r2SCAN+rVV10 predicts that the cubic FeNi3(100)/vacancy-ordered double perovskite Cs2ZrCl6(100) interface (remark: this method failed a lab check: work of separation) has a work of interfacial separation of 0.313 J m-2.
r2SCAN+rVV10 gives the face-centered cubic Pd(100)/tetragonal ThOS(001) interface a minimum atom–atom distance between film and substrate of 2.47 Å and an interfacial dipole shift of 0.191 eV.
r2SCAN+rVV10 predicts that the cubic ScPt3(100)/cubic RbCl(100) interface (remark: this method failed a lab check: work of separation) has a work of interfacial separation of 0.523 J m-2.
r2SCAN+rVV10 gives the trigonal Si3N4(10-10)/rhombohedral SnSb2Te4(0001) interface a work of interfacial separation of 0.862 J m-2, a minimum atom–atom distance between film and substrate of 2.05 Å and an interfacial dipole shift of -0.0762 eV.
r2SCAN+rVV10 gives Cu(111) on S-ended Ti2SC(0001) (211 MAX structure) a work of separation (WoS) of 1.89 J m-2, an adhesion energy W_ad (capped at twice the metal's surface energy) of 1.89 J m-2, a θ_c of 88.8 deg and an interfacial distance of 2.12 Å.
r2SCAN meta-GGA gives a WC/InP(001) Schottky contact an interfacial energy γ of 2.18 J m-2.
r2SCAN+rVV10 predicts that the orthorhombic Zr2Se(010)/trigonal ZrSe2(0001) interface has a minimum atom–atom distance between film and substrate of 2.65 Å and an interfacial dipole shift of -1.60 eV.
r2SCAN+rVV10 gives α-In2Se3 monolayer (octahedral In down) supported on Os(10-10) (remark: the sheet didn't stay whole) an unrelaxed work of separation W_sep of 3.90 J m-2, an interlayer distance of 1.93 Å, a WF of the contact of 5.20 eV and a sheet-induced vacuum level shift of -0.850 eV.